{"formula": "In3Rh2", "sg": "P-3m1", "xc": "DFT (r2SCAN)", "interband imaginary permittivity ε″ at 3 eV": 8.1, "interband imaginary permittivity ε″ at 5 eV": 8.5}